Computed values

compound; system; theory; remark; lower limit of the common logarithm of the Mo(110)-to-HfO2 uptake-rate ratio at 150 °C; lower limit of the common logarithm of the Mo(110)-to-HfO2 uptake-rate ratio at 250 °C; lower limit of the common logarithm of the Mo(110)-to-HfO2 uptake-rate ratio at 350 °C; upper limit of log10 of the uptake rate on Mo(110) over that on HfO2 at 150 °C; upper limit of log10 of the uptake rate on Mo(110) over that on HfO2 at 250 °C; upper limit of log10 of the uptake rate on Mo(110) over that on HfO2 at 350 °C
pair of bare Mo(110) and, as its reference, amorphous HfO2 with 6.7 OH/nm²; "initial uptake of tetrakis(dimethylamido)hafnium after the inhibitor acetylacetone (enol) (100 Pa; a layer with a one-molecule gap in each cell wherever it stays), precursor at 10 Pa"; transition-state theory on r²SCAN+rVV10 (no better than guessing on published processes); "this method missed its lab check on sticking probabilities; first steps on ideal surfaces, not a film's selectivity; one patch of a glass that a learned potential made; the limits are for a further step that takes 1 s or no time; this approach missed its lab check on selectivity; uptake on HfO2 is rough; uptake on Mo(110) is rough"; -1.5; -1.2; -0.9; 9.2; 8.2; 6.9